Computed values

Q: What does r²SCAN+rVV10 with HSE06 band edges give for MoSi2(001) (I4/mmm)/KCl(100) (Fm-3m) (remark: this method failed a lab check: a barrier's change between two metals on one substrate)?
A: The Schottky barrier height for electrons is 3.72 eV and the Schottky barrier height for holes is 2.88 eV.

Task: estimate the r²SCAN+rVV10 with HSE06 band edges result for In(101) (I4/mmm)/Ag2BaS2(0001) (P-3m1) (remark: this method failed a lab check: a barrier's change between two metals on one substrate).
Answer: Schottky barrier height for electrons 0.496 eV and Schottky barrier height for holes 1.49 eV

Q: What does r²SCAN+rVV10 with HSE06 band edges give for Cu3Sn(100) (Pmmn)/Be2C(111) (Fm-3m) (remark: this method failed a lab check: a barrier's change between two metals on one substrate)?
A: The Schottky barrier height for electrons is 1.43 eV and the Schottky barrier height for holes is 0.476 eV.

Q: What does r²SCAN+rVV10 with HSE06 band edges give for I4/mmm MoSi2(101) on C2/m Ga2O3(100) (remark: this method failed a lab check: a barrier's change between two metals on one substrate)?
A: The Schottky barrier height for electrons is 0.116 eV and the Schottky barrier height for holes is 4.05 eV.

Task: estimate the r²SCAN with HSE06 band edges result for the Yb/BP(001) metal-semiconductor junction (remark: this method failed a lab check: a barrier's change between two contacts on one III–V crystal; this method failed a lab check: a barrier's change between two nitrides or other such compounds on Si or Ge).
Answer: Schottky barrier height for electrons 0.770 eV and Schottky barrier height for holes 1.18 eV

Q: What does r²SCAN+rVV10 with HSE06 band edges give for C2/m Ni3Sn4(100) on Pmc21 AlGaN2(100) [wurtzite (11-20)], fit 3 (remark: this method failed a lab check: a barrier's change between two metals on one substrate)?
A: The Schottky barrier height for electrons is 1.99 eV and the Schottky barrier height for holes is 2.40 eV.

Q: What does r²SCAN+rVV10 with HSE06 band edges give for W(110) (Im-3m)/HfO2(001) (P4_2/nmc), coincidence cell 3 (remark: this method failed a lab check: a barrier's change between two metals on one substrate)?
A: The Schottky barrier height for electrons is 2.00 eV and the Schottky barrier height for holes is 4.31 eV.

Task: estimate the r²SCAN+rVV10 with HSE06 band edges result for Pb(110) (Fm-3m)/GeO2(110) (P4_2/mnm) (remark: this method failed a lab check: a barrier's change between two metals on one substrate).
Answer: Schottky barrier height for electrons 0.483 eV and Schottky barrier height for holes 3.27 eV

Task: estimate the r²SCAN+rVV10 with HSE06 band edges result for ZrGe2(010) (Cmcm)/KF(100) (Fm-3m) (remark: this method failed a lab check: a barrier's change between two metals on one substrate).
Answer: Schottky barrier height for electrons 0.947 eV and Schottky barrier height for holes 7.45 eV

Task: estimate the r²SCAN+rVV10 with HSE06 band edges result for BaNb4O6(100) (P4/mmm)/TiS3(001) (P2_1/m) (remark: this method failed a lab check: a barrier's change between two metals on one substrate).
Answer: Schottky barrier height for electrons 0.136 eV and Schottky barrier height for holes 0.950 eV

Q: What does r²SCAN+rVV10 with HSE06 band edges give for Fm-3m Au(111) on Fm-3m Li2S(111) (remark: this method failed a lab check: a barrier's change between two metals on one substrate)?
A: The Schottky barrier height for electrons is 2.53 eV and the Schottky barrier height for holes is 1.80 eV.

Task: estimate the r²SCAN+rVV10 with HSE06 band edges result for a film of Pt(001) on Zr-terminated CaZrO3(010) (orthorhombic perovskite structure).
Answer: Schottky barrier height for electrons 3.00 eV

Q: What does r²SCAN+rVV10 with HSE06 band edges give for monolayer antimonene on Al(110) (remark: this method failed a lab check: a barrier's change between two contacts, against spectra)?
A: The Schottky barrier height for electrons is 0.724 eV and the Schottky barrier height for holes is 0.745 eV.

Task: estimate the r²SCAN+rVV10 with HSE06 band edges result for a PtTe2 contact to 1L-MoTe2 (remark: this method failed a lab check: a barrier's change between two contacts, against spectra).
Answer: Schottky barrier height for electrons 0.577 eV and Schottky barrier height for holes 0.799 eV

Q: What does r²SCAN with hybrid band edges give for the interface between amorphous Al0.7Si0.3O0.37N0.86 and 4H-SiC (remark: a learned potential made the glass; this method failed a lab check: barrier for electrons)?
A: The conduction band offset of Al0.7Si0.3O0.37N0.86 with respect to 4H-SiC is 0.912 eV.

Task: estimate the r²SCAN with hybrid band edges result for the interface between amorphous Si0.9Ge0.1O2 and GaN (remark: a learned potential made the glass; this method failed a lab check: barrier for electrons).
Answer: conduction band offset of Si0.9Ge0.1O2 with respect to GaN 3.05 eV

Task: estimate the r²SCAN+rVV10 with HSE06 band edges result for a film of V(110) on ZrO2(−111) (baddeleyite structure).
Answer: Schottky barrier height for electrons 1.31 eV

Q: What does r²SCAN with HSE06 band edges give for the Li/Si(111) metal-semiconductor junction?
A: The Schottky barrier height for electrons is 0.249 eV and the Schottky barrier height for holes is 0.870 eV.

Task: estimate the r²SCAN+rVV10 with HSE06 band edges result for P-3m1 NiTe2(0001) on P42/mnm SnO2(100) (remark: this method failed a lab check: a barrier's change between two metals on one substrate).
Answer: Schottky barrier height for electrons -0.345 eV and Schottky barrier height for holes 3.20 eV

Task: estimate the r²SCAN with HSE06 band edges result for the C49-TiSi2/InGaAs2(001) metal-semiconductor junction (remark: this method failed a lab check: a barrier's change between two contacts on one III–V crystal; this method failed a lab check: a barrier's change between two nitrides or other such compounds on Si or Ge).
Answer: Schottky barrier height for electrons -0.113 eV and Schottky barrier height for holes 0.632 eV

Task: estimate the r²SCAN+rVV10 with HSE06 band edges result for Ti2AlN(0001) (P6_3/mmc)/InGaO3(0001) (P6_3/mmc) (remark: this method failed a lab check: a barrier's change between two metals on one substrate).
Answer: Schottky barrier height for electrons -0.181 eV and Schottky barrier height for holes 3.48 eV

Q: What does r²SCAN+rVV10 with HSE06 band edges give for Ti(0001) (P6_3/mmc)/In2Ge2O7(010) (C2/m), coincidence cell 3 (remark: this method failed a lab check: a barrier's change between two metals on one substrate)?
A: The Schottky barrier height for electrons is -0.0757 eV and the Schottky barrier height for holes is 3.95 eV.

Q: What does r²SCAN+rVV10 with HSE06 band edges give for CuZn(110) on AlF3(01−12) (rhombohedral trifluoride structure)?
A: The Schottky barrier height for electrons is 2.04 eV.

Q: What does r²SCAN+rVV10 with HSE06 band edges give for a film of Pb(111) on ZrO2(−111) (baddeleyite structure)?
A: The Schottky barrier height for electrons is 1.20 eV.

Q: What does r²SCAN+rVV10 with HSE06 band edges give for NbRu(110) (P4/mmm)/InF3(0001) (R-3c) (remark: this method failed a lab check: a barrier's change between two metals on one substrate)?
A: The Schottky barrier height for electrons is 0.651 eV and the Schottky barrier height for holes is 5.79 eV.

Task: estimate the r²SCAN+rVV10 with HSE06 band edges result for I4/mmm MoSi2(001) on R-3m YOF(0001) (remark: this method failed a lab check: a barrier's change between two metals on one substrate).
Answer: Schottky barrier height for electrons 2.08 eV and Schottky barrier height for holes 4.57 eV

Q: What does r²SCAN+rVV10 with HSE06 band edges give for Mo2C(010) (Pbcn)/B6P(10-11) (R-3m) (remark: this method failed a lab check: a barrier's change between two metals on one substrate)?
A: The Schottky barrier height for electrons is 1.42 eV and the Schottky barrier height for holes is 1.78 eV.

Q: What does r²SCAN+rVV10 with HSE06 band edges give for ZrB2(11-20) (P6/mmm)/GaP(100) (F-43m), coincidence cell 2 (remark: this method failed a lab check: a barrier's change between two metals on one substrate)?
A: The Schottky barrier height for electrons is 1.33 eV and the Schottky barrier height for holes is 0.884 eV.

Q: What does r²SCAN with HSE06 band edges give for the Hf/CdSe(0001) metal-semiconductor junction (remark: this method failed a lab check: a barrier's change between two contacts on one III–V crystal; this method failed a lab check: a barrier's change between two nitrides or other such compounds on Si or Ge)?
A: The Schottky barrier height for electrons is -0.234 eV and the Schottky barrier height for holes is 1.65 eV.

Q: What does r²SCAN with HSE06 band edges give for the WC/InAs(001) metal-semiconductor junction (remark: this method failed a lab check: a barrier's change between two contacts on one III–V crystal; this method failed a lab check: a barrier's change between two nitrides or other such compounds on Si or Ge)?
A: The Schottky barrier height for electrons is -0.461 eV and the Schottky barrier height for holes is 0.710 eV.

Q: What does r²SCAN+rVV10 with HSE06 band edges give for monolayer GaS on Pd(111) (remark: this method failed a lab check: a barrier's change between two contacts, against spectra)?
A: The Schottky barrier height for electrons is 1.15 eV and the Schottky barrier height for holes is 2.13 eV.

Q: What does r²SCAN+rVV10 with HSE06 band edges give for Tl(0001) on ScPO4(100) (zircon structure)?
A: The Schottky barrier height for electrons is 1.49 eV.